First-principles data

Formula & Space group & Case & Theory & Result \\
\hline
Sn4O2IBrF2 & Pmna & - & DFT (r2SCAN) & D_calc 5.85 g/cm^3; atomization energy per atom 3.75 eV per atom \\
Hg-1234 (Ba2Ca3Cu4HgO10) & - & - & r2SCAN+U & D_calc 5.88 g/cm^3; E_hull (compound itself excluded from the hull) 6 meV/atom \\
Zr3RuOs2 & P-3m1, trigonal & - & DFT (r2SCAN) & D_calc 11.97 g/cm^3; E_hull (compound itself excluded from the hull) -1 meV/atom; atomization energy per atom 7.23 eV per atom; N(EF) 0.20 per eV per atom \\
HfTa8Pt8AuAl9 & P31m, trigonal & - & DFT (r2SCAN) & D_calc 12.04 g/cm^3; E_hull (compound itself excluded from the hull) 56 meV/atom; atomization energy per atom 6.35 eV per atom \\
KRh2As2 & I4/mmm & - & DFT (r2SCAN) & D_calc 6.11 g/cm^3; E_hull (compound itself excluded from the hull) -123 meV/atom; atomization energy per atom 4.20 eV per atom; N(EF) 0.29 per eV per atom \\
Ge3SiO8 & Cmmm, orthorhombic & - & r2SCAN+rVV10 & D_calc 5.84 g/cm^3; E_hull (compound itself excluded from the hull) 37 meV/atom; atomization energy per atom 5.47 eV per atom \\
PtHfO4 & Cmmm & - & DFT (r2SCAN) & D_calc 10.30 g/cm^3; E_hull (compound itself excluded from the hull) 54 meV/atom; atomization energy per atom 6.06 eV per atom \\
BaPd & P63/mmc, hexagonal & - & DFT (r2SCAN) & D_calc 6.50 g/cm^3; E_hull (compound itself excluded from the hull) -20 meV/atom; atomization energy per atom 3.66 eV per atom; N(EF) 0.23 per eV per atom \\
Lu4Zr3O12 & P-1, triclinic & - & DFT (r2SCAN) & D_calc 7.95 g/cm^3; E_hull (compound itself excluded from the hull) -20 meV/atom; atomization energy per atom 7.39 eV per atom \\
HfP2O6 & Pa-3, cubic & - & DFT (r2SCAN) & D_calc 4.11 g/cm^3; E_hull (compound itself excluded from the hull) 31 meV/atom; atomization energy per atom 6.15 eV per atom \\
Ni2GaAs & Pmn21, orthorhombic & - & DFT (PBEsol) & D_calc 8.26 g/cm^3; E_hull (compound itself excluded from the hull) 14 meV/atom; N(EF) 0.32 per eV per atom \\
CaN2 & R-3m & - & vdW-DF3-opt2 & D_calc 2.59 g/cm^3; E_hull (compound itself excluded from the hull) 171 meV/atom \\
Ga2V3O8 & C2/c, monoclinic & - & r2SCAN+U & D_calc 4.98 g/cm^3; E_hull (compound itself excluded from the hull) 27 meV/atom \\
Mo5Ru & P-3m1, trigonal & - & r2SCAN+rVV10 & D_calc 10.57 g/cm^3; E_hull (compound itself excluded from the hull) 120 meV/atom; atomization energy per atom 5.97 eV per atom; N(EF) 1.13 per eV per atom \\
PaMnGe & C2/m, monoclinic & - & DFT (r2SCAN) & D_calc 11.05 g/cm^3; E_hull (compound itself excluded from the hull) 29 meV/atom; atomization energy per atom 4.87 eV per atom; N(EF) 0.39 per eV per atom \\
TlAl3As4 & Pmn21, orthorhombic & - & r2SCAN+rVV10 & D_calc 5.00 g/cm^3; E_hull (compound itself excluded from the hull) 40 meV/atom; atomization energy per atom 3.65 eV per atom \\
Ti2MoC2O & P63/mmc, hexagonal & - & DFT (PBEsol) & D_calc 6.55 g/cm^3; E_hull (compound itself excluded from the hull) 116 meV/atom; N(EF) 0.52 per eV per atom \\
CsSbTe4 & P21/c & - & r2SCAN+rVV10 & D_calc 5.36 g/cm^3; E_hull (compound itself excluded from the hull) 53 meV/atom; atomization energy per atom 2.65 eV per atom \\
Pd2Te3 & R-3m, rhombohedral & - & r2SCAN+rVV10 & D_calc 8.39 g/cm^3; E_hull (compound itself excluded from the hull) 21 meV/atom; atomization energy per atom 3.62 eV per atom; N(EF) 0.35 per eV per atom \\
VMnRuOs & F-43m, cubic & - & DFT (r2SCAN) & D_calc 12.16 g/cm^3; E_hull (compound itself excluded from the hull) -8 meV/atom; N(EF) 0.57 per eV per atom \\
Hg2AuAlTe4 & I-42m & - & r2SCAN+rVV10 & D_calc 7.34 g/cm^3; atomization energy per atom 2.59 eV per atom \\
Tl4RaSe7 & Pc, monoclinic & - & r2SCAN+rVV10 & D_calc 7.00 g/cm^3; E_hull (compound itself excluded from the hull) 84 meV/atom; atomization energy per atom 3.07 eV per atom \\
Y2RhAg & Fm-3m, cubic & - & DFT (PBEsol) & D_calc 7.67 g/cm^3; N(EF) 0.63 per eV per atom \\
AgCu3O2 & Cmce, orthorhombic & - & r2SCAN+U & D_calc 6.46 g/cm^3; E_hull (compound itself excluded from the hull) 63 meV/atom \\
WSi12As6 & R-3 & - & DFT (r2SCAN) & D_calc 3.89 g/cm^3; E_hull (compound itself excluded from the hull) 397 meV/atom; atomization energy per atom 4.00 eV per atom \\
BiCuO2 & C2/c, monoclinic & - & r2SCAN+U & D_calc 7.01 g/cm^3; E_hull (compound itself excluded from the hull) 100 meV/atom \\
AlRhO3 & R3m & - & DFT (r2SCAN) & D_calc 6.01 g/cm^3; E_hull (compound itself excluded from the hull) 18 meV/atom; atomization energy per atom 5.61 eV per atom \\
Cu3VO6 & Cmc21, orthorhombic & - & r2SCAN+U & D_calc 4.47 g/cm^3; E_hull (compound itself excluded from the hull) 87 meV/atom \\
Sn2SbAs2 & R-3m & - & vdW-DF3-opt2 & D_calc 6.61 g/cm^3; E_hull (compound itself excluded from the hull) 72 meV/atom; N(EF) 0.48 per eV per atom \\
Cu12Al3Si4 & I-43d, cubic & - & DFT (r2SCAN) & D_calc 6.81 g/cm^3; E_hull (compound itself excluded from the hull) 127 meV/atom; atomization energy per atom 4.03 eV per atom; N(EF) 0.32 per eV per atom \\
MgMnB4 & Pbam, orthorhombic & without spin polarization & hybrid DFT (HSE06) & D_calc 3.99 g/cm^3 \\
Dy2LuPbB & P4/mmm & - & DFT (r2SCAN) & D_calc 9.67 g/cm^3; E_hull (compound itself excluded from the hull) 72 meV/atom; N(EF) 0.22 per eV per atom \\